Simulation summary

* orthorhombic HfZr₂TiSi₈ in Amm2, no. 38, Ta incorporated on the Zr sublattice (Ta_Zr), 1 in 8: PET-OMat-S (machine-learned potential) substitution energy 1.0 eV
* cubic Au₁₂Ge in Im3̄, no. 204, (001) face, 3.8 Å film: PET-OMat-S (machine-learned potential) surface energy 0.8 J/m²